r2SCAN+rVV10 gives K₄PbO₄ (P-1, triclinic) a calculated electronic band gap of 2.09 eV.